With DFT (r2SCAN), we obtain for CdZnTe2 (001) contacted by TaRu an interface energy of 0.74 J/m².
Calculations on the cubic antiperovskite Ca3PN (110)/cubic AlP (110) interface with r2SCAN+rVV10 yield a work of separation of 0.98 J/m², a shortest distance across of 1.84 Å and an interface dipole of -2.41 eV.